Relaxed structures from a DFT study of Ir(MeCp)(cod) adsorbed on Ir(211) precovered with 7.7 NH per nm²

They can include metastable forms and reference structures, such as a clean host or a free molecule. Learned potentials proposed many of the starting structures, and made any amorphous part.

A slab (C14H33Ir121N14), relaxed in rev-vdW-DF2 with the first 60 atoms held:
182
Lattice="13.643 0 0 -2.7286 13.3674 0 0 0 30" pbc="T T F"
Ir 6.822 0 6
Ir -0.273 1.337 6
Ir 6.276 2.674 6
Ir -0.819 4.01 6
Ir 5.73 5.347 6
Ir -1.364 6.684 6
Ir 5.184 8.02 6
Ir -1.91 9.357 6
Ir 4.639 10.694 6
Ir -2.456 12.031 6
Ir 2.183 0.446 6.788
Ir 8.732 1.782 6.788
Ir 1.637 3.119 6.788
Ir 8.186 4.456 6.788
Ir 1.091 5.792 6.788
Ir 7.64 7.129 6.788
Ir 0.546 8.466 6.788
Ir 7.094 9.803 6.788
Ir 0 11.139 6.788
Ir 6.549 12.476 6.788
Ir 11.187 0.891 7.575
Ir 4.093 2.228 7.575
Ir 10.642 3.565 7.575
Ir 3.547 4.901 7.575
Ir 10.096 6.238 7.575
Ir 3.002 7.575 7.575
Ir 9.55 8.912 7.575
Ir 2.456 10.248 7.575
Ir 9.004 11.585 7.575
Ir 1.91 12.922 7.575
Ir 0 0 8.363
Ir 6.549 1.337 8.363
Ir -0.546 2.674 8.363
Ir 6.003 4.01 8.363
Ir -1.091 5.347 8.363
Ir 5.457 6.684 8.363
Ir -1.637 8.02 8.363
Ir 4.912 9.357 8.363
Ir -2.183 10.694 8.363
Ir 4.366 12.031 8.363
Ir 9.004 0.446 9.151
Ir 1.91 1.782 9.151
Ir 8.459 3.119 9.151
Ir 1.364 4.456 9.151
Ir 7.913 5.792 9.151
Ir 0.819 7.129 9.151
Ir 7.367 8.466 9.151
Ir 0.273 9.803 9.151
Ir 6.822 11.139 9.151
Ir -0.273 12.476 9.151
Ir 4.366 0.891 9.938
Ir 10.914 2.228 9.938
Ir 3.82 3.565 9.938
Ir 10.369 4.901 9.938
Ir 3.274 6.238 9.938
Ir 9.823 7.575 9.938
Ir 2.729 8.912 9.938
Ir 9.277 10.248 9.938
Ir 2.183 11.585 9.938
Ir 8.732 12.922 9.938
Ir 6.805 -0.001 10.696
Ir 13.349 1.341 10.704
Ir 6.26 2.668 10.711
Ir 12.812 4.008 10.724
Ir 5.714 5.341 10.705
Ir 12.26 6.676 10.712
Ir 5.166 8.017 10.708
Ir 11.71 9.358 10.705
Ir 4.615 10.689 10.721
Ir 11.176 12.023 10.711
Ir 8.173 4.448 11.44
Ir 7.077 9.803 11.44
Ir -0.009 11.131 11.45
Ir 2.162 0.437 11.492
Ir 8.706 1.775 11.519
Ir 1.632 3.122 11.455
Ir 1.078 5.788 11.467
Ir 7.618 7.125 11.496
Ir 0.503 8.463 11.493
Ir 6.524 12.473 11.502
Ir 11.208 0.895 12.254
Ir 4.087 2.237 12.268
Ir 10.628 3.562 12.319
Ir 3.513 4.897 12.335
Ir 10.092 6.235 12.307
Ir 2.992 7.578 12.304
Ir 9.545 8.909 12.303
Ir 2.448 10.225 12.297
Ir 8.997 11.588 12.299
Ir 1.92 12.921 12.277
Ir 5.438 6.679 13.045
Ir 6.538 1.302 13.082
Ir 12.491 5.354 13.149
Ir 11.979 8.031 13.072
Ir 4.353 12.068 13.092
Ir 10.885 13.365 13.055
Ir 13.036 2.643 13.167
Ir 5.962 3.996 13.152
Ir 4.855 9.343 13.183
Ir 11.401 10.7 13.159
Ir 8.979 0.415 13.848
Ir 1.886 1.763 13.805
Ir 8.402 3.135 13.836
Ir 7.893 5.808 13.81
Ir 0.81 7.162 13.802
Ir 7.383 8.437 13.814
Ir 0.261 9.777 13.831
Ir 6.77 11.107 13.813
Ir -0.235 12.514 13.839
Ir 1.377 4.455 13.994
Ir 4.337 0.83 14.601
Ir 10.82 2.191 14.644
Ir 2.226 11.689 14.616
Ir 8.698 12.931 14.631
Ir 3.843 3.575 14.709
Ir 10.421 4.832 14.726
Ir 3.446 6.183 14.734
Ir 9.795 7.622 14.719
Ir 2.668 8.911 14.712
Ir 9.311 10.219 14.715
N 0.53 2.81 14.826
N 7.065 4.293 14.823
N -0.024 5.667 14.807
N 6.032 9.536 14.825
N -1.059 10.953 14.794
N 10.013 0.621 15.614
H 6.576 4.322 15.732
H -0.442 5.586 15.742
H -1.444 10.93 15.744
H 0.111 2.733 15.761
H 5.703 9.449 15.793
N 4.356 2.15 15.947
N 10.463 6.314 15.948
N 2.78 10.462 15.939
N 9.525 11.739 15.907
N 3.365 7.637 15.976
H 7.199 0.487 16.108
N 11.098 3.513 16.082
N 4.346 4.977 16.051
N 9.444 8.909 16.185
H 9.651 0.542 16.581
H 4.84 2.246 16.848
H 3.356 10.539 16.788
H 10.544 3.414 16.949
H 3.803 4.896 16.929
H 3.802 7.75 16.898
H 10.196 9.041 16.883
H 9.39 11.689 16.922
H 8.246 2.806 17.022
H 10.52 6.346 16.972
C 7 0.947 17.076
H 7.402 11.509 17.45
C 7.536 2.177 17.556
H 2.765 12.915 17.999
C 6.105 0.445 18.09
H 5.162 11.276 18.189
C 7.313 11.535 18.549
H 9.118 12.772 18.49
H 10.66 1.405 18.599
C 6.944 2.452 18.841
H 7.618 10.53 18.903
C 5.853 11.806 18.861
Ir 8.102 0.486 18.987
C 8.224 12.636 19.121
C 10.22 0.609 19.213
C 6.029 1.405 19.171
H 7.154 3.321 19.462
H 4.12 1.759 20.096
H 8.609 12.351 20.113
C 5.358 12.112 20.184
C 5.11 1.344 20.349
C 9.56 1.038 20.422
H 4.326 11.803 20.393
H 9.555 2.119 20.61
H 4.955 0.307 20.68
H 5.51 1.917 21.197
H 7.111 11.448 21.27
C 6.268 12.143 21.413
C 9.497 0.203 21.69
H 10.478 0.193 22.205
H 5.715 11.766 22.286
H 8.795 0.702 22.377

A slab (C14H33Ir121N14), relaxed in rev-vdW-DF2 with the first 60 atoms held:
182
Lattice="13.643 0 0 -2.7286 13.3674 0 0 0 30" pbc="T T F"
Ir 6.822 0 6
Ir -0.273 1.337 6
Ir 6.276 2.674 6
Ir -0.819 4.01 6
Ir 5.73 5.347 6
Ir -1.364 6.684 6
Ir 5.184 8.02 6
Ir -1.91 9.357 6
Ir 4.639 10.694 6
Ir -2.456 12.031 6
Ir 2.183 0.446 6.788
Ir 8.732 1.782 6.788
Ir 1.637 3.119 6.788
Ir 8.186 4.456 6.788
Ir 1.091 5.792 6.788
Ir 7.64 7.129 6.788
Ir 0.546 8.466 6.788
Ir 7.094 9.803 6.788
Ir 0 11.139 6.788
Ir 6.549 12.476 6.788
Ir 11.187 0.891 7.575
Ir 4.093 2.228 7.575
Ir 10.642 3.565 7.575
Ir 3.547 4.901 7.575
Ir 10.096 6.238 7.575
Ir 3.002 7.575 7.575
Ir 9.55 8.912 7.575
Ir 2.456 10.248 7.575
Ir 9.004 11.585 7.575
Ir 1.91 12.922 7.575
Ir 0 0 8.363
Ir 6.549 1.337 8.363
Ir -0.546 2.674 8.363
Ir 6.003 4.01 8.363
Ir -1.091 5.347 8.363
Ir 5.457 6.684 8.363
Ir -1.637 8.02 8.363
Ir 4.912 9.357 8.363
Ir -2.183 10.694 8.363
Ir 4.366 12.031 8.363
Ir 9.004 0.446 9.151
Ir 1.91 1.782 9.151
Ir 8.459 3.119 9.151
Ir 1.364 4.456 9.151
Ir 7.913 5.792 9.151
Ir 0.819 7.129 9.151
Ir 7.367 8.466 9.151
Ir 0.273 9.803 9.151
Ir 6.822 11.139 9.151
Ir -0.273 12.476 9.151
Ir 4.366 0.891 9.938
Ir 10.914 2.228 9.938
Ir 3.82 3.565 9.938
Ir 10.369 4.901 9.938
Ir 3.274 6.238 9.938
Ir 9.823 7.575 9.938
Ir 2.729 8.912 9.938
Ir 9.277 10.248 9.938
Ir 2.183 11.585 9.938
Ir 8.732 12.922 9.938
Ir 6.806 0 10.687
Ir 13.35 1.342 10.707
Ir 6.26 2.672 10.717
Ir 12.812 4.008 10.721
Ir 5.711 5.343 10.712
Ir 12.265 6.675 10.707
Ir 5.173 8.011 10.71
Ir 11.714 9.362 10.707
Ir 4.611 10.69 10.714
Ir 11.176 12.024 10.715
Ir 8.177 4.452 11.434
Ir 7.073 9.801 11.449
Ir -0.004 11.134 11.449
Ir 2.16 0.438 11.49
Ir 8.703 1.776 11.507
Ir 1.63 3.121 11.456
Ir 1.079 5.788 11.466
Ir 7.613 7.15 11.546
Ir 0.515 8.463 11.48
Ir 6.523 12.474 11.496
Ir 11.204 0.895 12.253
Ir 4.087 2.231 12.281
Ir 10.635 3.563 12.314
Ir 3.52 4.897 12.324
Ir 10.09 6.241 12.295
Ir 2.989 7.575 12.312
Ir 9.571 8.921 12.272
Ir 2.446 10.23 12.281
Ir 9.004 11.588 12.295
Ir 1.911 12.92 12.263
Ir 13.613 -0.001 13.077
Ir 6.545 1.29 13.079
Ir 12.494 5.362 13.148
Ir 5.431 6.668 13.07
Ir 11.985 8.042 13.079
Ir 4.855 9.336 13.122
Ir 4.347 12.065 13.082
Ir 13.041 2.64 13.173
Ir 5.94 3.975 13.185
Ir 11.407 10.704 13.192
Ir 8.972 0.416 13.833
Ir 1.896 1.758 13.821
Ir 8.419 3.114 13.812
Ir 7.877 5.74 13.81
Ir 0.806 7.187 13.815
Ir 0.265 9.778 13.834
Ir 6.755 11.12 13.8
Ir -0.219 12.537 13.843
Ir 1.371 4.467 13.915
Ir 7.354 8.38 13.972
Ir 4.396 0.824 14.622
Ir 10.83 2.199 14.632
Ir 9.834 7.556 14.635
Ir 2.236 11.673 14.606
Ir 3.82 3.59 14.726
Ir 10.431 4.842 14.732
Ir 3.373 6.196 14.737
Ir 2.681 8.938 14.713
Ir 9.272 10.252 14.685
Ir 8.706 12.923 14.657
N 0.55 2.832 14.819
N 7.082 4.204 14.844
N -0.011 5.672 14.799
N 5.939 9.568 14.785
N -1.032 10.972 14.808
N 10.009 0.637 15.597
H -0.401 5.579 15.745
N 8.517 8.668 15.65
H 5.537 9.428 15.72
H 0.163 2.78 15.771
H 6.7 4.092 15.788
H -1.361 10.95 15.788
N 4.489 2.183 15.928
N 3.553 7.7 15.942
N 10.445 6.318 15.97
N 2.705 10.451 15.975
N 9.213 11.654 16.027
N 11.06 3.507 16.087
N 3.512 4.882 16.205
H -2.224 13.146 16.4
H -1.393 8.816 16.46
H 9.69 0.571 16.571
H 8.207 8.571 16.625
H 10.479 3.398 16.933
H 4.282 5.023 16.882
H 3.203 10.522 16.87
H 0.444 13.068 16.909
H 4.476 2.182 16.954
H 10.379 6.318 16.995
H 3.422 7.665 16.961
H 8.777 11.569 16.957
H 0.455 10.17 17.165
C -1.748 13.242 17.374
C -1.157 8.715 17.532
H -0.609 7.753 17.615
C -0.342 13.221 17.649
H 10.354 8.377 17.677
C -0.258 9.868 17.943
C 11.177 8.688 18.34
C 0.319 0.07 18.634
H 9.861 10.451 18.593
H 12.887 0.148 18.784
Ir -1.298 11.529 18.779
C 10.831 10.057 18.923
C 2.606 0.133 19.045
H 11.222 7.941 19.152
H 1.962 13.004 19.222
C 0.153 10.073 19.311
H 1.132 10.549 19.458
H 4.3 1.322 19.623
C 1.327 0.266 19.651
C 3.94 0.282 19.703
H -0.426 8.106 20.005
C 11.257 10.465 20.241
C -0.26 9.111 20.426
H 1.143 0.458 20.706
H 3.895 0.025 20.77
H 10.571 11.128 20.785
H 0.567 9.002 21.144
C -1.518 9.615 21.151
H 11.545 8.776 21.583
H -1.214 10.248 22.001

A slab (C14H33Ir121N14), relaxed in rev-vdW-DF2 with the first 60 atoms held:
182
Lattice="13.643 0 0 -2.7286 13.3674 0 0 0 30" pbc="T T F"
Ir 6.822 0 6
Ir -0.273 1.337 6
Ir 6.276 2.674 6
Ir -0.819 4.01 6
Ir 5.73 5.347 6
Ir -1.364 6.684 6
Ir 5.184 8.02 6
Ir -1.91 9.357 6
Ir 4.639 10.694 6
Ir -2.456 12.031 6
Ir 2.183 0.446 6.788
Ir 8.732 1.782 6.788
Ir 1.637 3.119 6.788
Ir 8.186 4.456 6.788
Ir 1.091 5.792 6.788
Ir 7.64 7.129 6.788
Ir 0.546 8.466 6.788
Ir 7.094 9.803 6.788
Ir 0 11.139 6.788
Ir 6.549 12.476 6.788
Ir 11.187 0.891 7.575
Ir 4.093 2.228 7.575
Ir 10.642 3.565 7.575
Ir 3.547 4.901 7.575
Ir 10.096 6.238 7.575
Ir 3.002 7.575 7.575
Ir 9.55 8.912 7.575
Ir 2.456 10.248 7.575
Ir 9.004 11.585 7.575
Ir 1.91 12.922 7.575
Ir 0 0 8.363
Ir 6.549 1.337 8.363
Ir -0.546 2.674 8.363
Ir 6.003 4.01 8.363
Ir -1.091 5.347 8.363
Ir 5.457 6.684 8.363
Ir -1.637 8.02 8.363
Ir 4.912 9.357 8.363
Ir -2.183 10.694 8.363
Ir 4.366 12.031 8.363
Ir 9.004 0.446 9.151
Ir 1.91 1.782 9.151
Ir 8.459 3.119 9.151
Ir 1.364 4.456 9.151
Ir 7.913 5.792 9.151
Ir 0.819 7.129 9.151
Ir 7.367 8.466 9.151
Ir 0.273 9.803 9.151
Ir 6.822 11.139 9.151
Ir -0.273 12.476 9.151
Ir 4.366 0.891 9.938
Ir 10.914 2.228 9.938
Ir 3.82 3.565 9.938
Ir 10.369 4.901 9.938
Ir 3.274 6.238 9.938
Ir 9.823 7.575 9.938
Ir 2.729 8.912 9.938
Ir 9.277 10.248 9.938
Ir 2.183 11.585 9.938
Ir 8.732 12.922 9.938
Ir 13.344 1.327 10.728
Ir 6.276 2.668 10.709
Ir 12.805 3.999 10.706
Ir 5.718 5.346 10.704
Ir 12.271 6.681 10.694
Ir 5.177 8.017 10.701
Ir 11.703 9.365 10.733
Ir 4.63 10.693 10.703
Ir 11.166 12.034 10.734
Ir 4.077 13.362 10.721
Ir 1.617 3.118 11.444
Ir 8.178 4.453 11.446
Ir 0.546 8.464 11.447
Ir 2.148 0.443 11.497
Ir 8.727 1.778 11.459
Ir 1.074 5.783 11.503
Ir 7.628 7.142 11.466
Ir 7.094 9.809 11.505
Ir -0.01 11.118 11.499
Ir 6.538 12.461 11.511
Ir 11.166 0.902 12.298
Ir 4.083 2.235 12.285
Ir 10.602 3.557 12.321
Ir 3.542 4.89 12.276
Ir 10.098 6.243 12.291
Ir 3.01 7.581 12.284
Ir 9.544 8.893 12.317
Ir 2.448 10.262 12.327
Ir 9.007 11.564 12.306
Ir 1.934 12.924 12.254
Ir 12.511 5.327 13.015
Ir 6.472 1.304 13.137
Ir 5.942 4.041 13.133
Ir 5.419 6.699 13.064
Ir 11.986 8.002 13.085
Ir 4.902 9.346 13.052
Ir -2.121 10.687 13.139
Ir 4.314 11.996 13.099
Ir 13.025 2.65 13.18
Ir -2.674 13.318 13.182
Ir 7.886 5.812 13.75
Ir 1.909 1.838 13.769
Ir 7.314 8.441 13.834
Ir 0.323 9.739 13.823
Ir -0.213 12.453 13.779
Ir 8.922 0.469 13.863
Ir 8.427 3.137 13.925
Ir 0.836 7.104 13.89
Ir 6.742 11.089 13.889
Ir 1.28 4.427 13.958
Ir 4.281 0.906 14.609
Ir 3.282 6.245 14.595
Ir 9.705 7.503 14.632
Ir 10.873 2.301 14.75
Ir 3.922 3.516 14.726
Ir 10.579 4.998 14.723
Ir 2.825 8.9 14.65
Ir 8.71 12.924 14.717
N 7.548 1.554 14.818
N 0.515 2.789 14.843
N 7.063 4.359 14.795
N -0.608 8.189 14.79
Ir 9.103 10.21 14.83
Ir 2.2 11.535 14.775
N 11.017 10.589 15.061
N 10.621 13.135 15.107
N 6.82 12.546 15.253
N 1.395 5.865 15.366
H 11.038 12.21 15.452
N 0.72 12.69 15.522
H -1.105 7.823 15.638
Ir 4.891 10.15 15.636
H 6.614 4.322 15.721
H -2.02 10.028 15.679
H 7.157 1.516 15.769
H 0.153 2.64 15.792
N 4.161 5.08 15.913
N 10.981 6.595 15.895
C 7.039 8.081 15.926
N 4.42 2.17 16.111
N 10.874 3.703 16.1
H 6.311 7.272 16.061
N 11.284 0.967 16.168
H 6.489 12.562 16.221
H 0.985 5.833 16.31
C 8.457 7.756 16.335
H 0.384 12.664 16.491
H 12.212 1.109 16.609
C 6.677 9.398 16.596
C 9.045 9.063 16.689
C 8.038 10.105 16.724
H 10.597 6.455 16.846
C 2.653 8.658 16.781
H 0.631 9.361 16.792
H 4.7 12.477 16.812
H 3.807 2.063 16.936
H 11.502 3.765 16.914
H 3.813 5.028 16.882
H 2.419 7.585 16.869
C 2.724 11.718 16.864
H 8.604 6.911 17.027
H 2.528 12.79 17.048
H 4.628 7.968 17.124
C 4.207 11.516 17.06
C 4.066 8.908 17.22
H 9.972 9.139 17.269
C 1.522 9.442 17.436
H 6.386 9.19 17.643
H 7.679 12.118 17.584
C 8.253 11.199 17.746
C 1.772 10.923 17.761
H 0.788 11.421 17.783
H 9.312 11.492 17.779
H 1.252 8.928 18.381
C 4.62 11.043 18.457
C 4.284 9.552 18.608
H 5.702 11.194 18.571
H 7.978 10.807 18.744
H 2.136 11.019 18.799
H 5.097 9.028 19.136
H 3.39 9.397 19.234
H 4.142 11.665 19.239

A slab (C14H33Ir121N14), relaxed in rev-vdW-DF2 with the first 60 atoms held:
182
Lattice="13.643 0 0 -2.7286 13.3674 0 0 0 30" pbc="T T F"
Ir 6.822 0 6
Ir -0.273 1.337 6
Ir 6.276 2.674 6
Ir -0.819 4.01 6
Ir 5.73 5.347 6
Ir -1.364 6.684 6
Ir 5.184 8.02 6
Ir -1.91 9.357 6
Ir 4.639 10.694 6
Ir -2.456 12.031 6
Ir 2.183 0.446 6.788
Ir 8.732 1.782 6.788
Ir 1.637 3.119 6.788
Ir 8.186 4.456 6.788
Ir 1.091 5.792 6.788
Ir 7.64 7.129 6.788
Ir 0.546 8.466 6.788
Ir 7.094 9.803 6.788
Ir 0 11.139 6.788
Ir 6.549 12.476 6.788
Ir 11.187 0.891 7.575
Ir 4.093 2.228 7.575
Ir 10.642 3.565 7.575
Ir 3.547 4.901 7.575
Ir 10.096 6.238 7.575
Ir 3.002 7.575 7.575
Ir 9.55 8.912 7.575
Ir 2.456 10.248 7.575
Ir 9.004 11.585 7.575
Ir 1.91 12.922 7.575
Ir 0 0 8.363
Ir 6.549 1.337 8.363
Ir -0.546 2.674 8.363
Ir 6.003 4.01 8.363
Ir -1.091 5.347 8.363
Ir 5.457 6.684 8.363
Ir -1.637 8.02 8.363
Ir 4.912 9.357 8.363
Ir -2.183 10.694 8.363
Ir 4.366 12.031 8.363
Ir 9.004 0.446 9.151
Ir 1.91 1.782 9.151
Ir 8.459 3.119 9.151
Ir 1.364 4.456 9.151
Ir 7.913 5.792 9.151
Ir 0.819 7.129 9.151
Ir 7.367 8.466 9.151
Ir 0.273 9.803 9.151
Ir 6.822 11.139 9.151
Ir -0.273 12.476 9.151
Ir 4.366 0.891 9.938
Ir 10.914 2.228 9.938
Ir 3.82 3.565 9.938
Ir 10.369 4.901 9.938
Ir 3.274 6.238 9.938
Ir 9.823 7.575 9.938
Ir 2.729 8.912 9.938
Ir 9.277 10.248 9.938
Ir 2.183 11.585 9.938
Ir 8.732 12.922 9.938
Ir 6.805 0 10.69
Ir 13.351 1.343 10.706
Ir 6.259 2.671 10.718
Ir 12.813 4.007 10.721
Ir 5.711 5.342 10.712
Ir 12.264 6.675 10.707
Ir 5.173 8.011 10.709
Ir 11.715 9.362 10.704
Ir 4.61 10.69 10.715
Ir 11.177 12.026 10.711
Ir 8.176 4.452 11.434
Ir 7.072 9.8 11.449
Ir -0.004 11.135 11.45
Ir 2.164 0.438 11.49
Ir 8.704 1.776 11.509
Ir 1.628 3.121 11.458
Ir 1.081 5.788 11.464
Ir 7.613 7.149 11.545
Ir 0.515 8.462 11.477
Ir 6.521 12.474 11.496
Ir 11.2 0.896 12.251
Ir 4.09 2.231 12.285
Ir 10.634 3.561 12.311
Ir 3.519 4.896 12.329
Ir 10.089 6.24 12.299
Ir 2.99 7.573 12.311
Ir 9.569 8.92 12.266
Ir 2.447 10.229 12.282
Ir 9.001 11.588 12.287
Ir 1.908 12.921 12.265
Ir 13.618 0.003 13.073
Ir 6.549 1.287 13.087
Ir 12.492 5.362 13.148
Ir 5.434 6.668 13.071
Ir 11.984 8.042 13.075
Ir 4.853 9.334 13.123
Ir 4.348 12.066 13.094
Ir 13.034 2.639 13.189
Ir 5.941 3.974 13.185
Ir 11.403 10.701 13.175
Ir 8.965 0.411 13.844
Ir 1.898 1.759 13.819
Ir 8.421 3.117 13.806
Ir 7.87 5.745 13.816
Ir 0.805 7.182 13.808
Ir 0.262 9.773 13.824
Ir 6.762 11.119 13.802
Ir 1.368 4.469 13.921
Ir -0.226 12.537 13.852
Ir 7.36 8.377 13.97
Ir 4.39 0.815 14.627
Ir 10.831 2.222 14.645
Ir 9.846 7.566 14.632
Ir 2.222 11.665 14.605
Ir 8.748 12.91 14.629
Ir 3.826 3.588 14.729
Ir 10.413 4.851 14.726
Ir 3.378 6.194 14.738
Ir 2.674 8.937 14.713
Ir 9.276 10.269 14.685
N 0.558 2.83 14.826
N 7.083 4.2 14.844
N -0.016 5.676 14.801
N 5.945 9.565 14.777
N -1.041 10.959 14.795
N 10.07 0.619 15.573
N 8.527 8.676 15.646
H -0.409 5.604 15.748
H 5.553 9.442 15.719
H 0.193 2.769 15.785
H 6.697 4.089 15.787
H -1.406 10.906 15.752
N 4.513 2.179 15.919
N 3.55 7.701 15.938
N 10.459 6.334 15.979
N 2.636 10.437 15.981
N 9.195 11.658 16.06
N 10.765 3.496 16.163
N 3.542 4.884 16.207
H 7.232 0.027 16.536
H 9.855 0.537 16.586
H 8.217 8.584 16.623
H 6.06 11.7 16.581
H 9.956 3.358 16.793
H 4.624 2.193 16.939
H 4.319 5.029 16.874
H 3.068 10.51 16.909
H 8.587 11.589 16.891
H 10.25 6.298 16.985
H 3.451 7.67 16.96
H 12.46 0.393 17.454
H 8.427 1.744 17.588
H 4.884 10.911 17.636
C 5.552 11.795 17.558
C 4.75 13.109 17.572
H 3.78 12.981 18.081
C 8.267 0.872 18.239
H 11.449 2.753 18.282
C 12.136 0.631 18.465
H 7.403 11.016 18.469
H 10.061 11.289 18.615
C 6.594 11.739 18.659
C 11.6 1.878 18.912
Ir 10.05 0.261 19.274
C 8.168 1.163 19.647
C 10.059 11.735 19.619
C 9.468 13.11 19.601
H 4.122 11.761 19.812
H 8.285 2.218 19.927
H 11.106 11.775 19.962
C 6.265 11.961 20.047
C 11.389 1.792 20.331
H 9.513 11.067 20.301
H 6.228 0.611 20.46
C 4.833 12.234 20.508
C 7.3 0.376 20.613
C 11.761 0.491 20.758
H 6.882 11.431 20.782
H 10.988 2.58 20.965
H 4.665 11.754 21.484
H 7.547 0.714 21.633
H 11.708 0.109 21.774
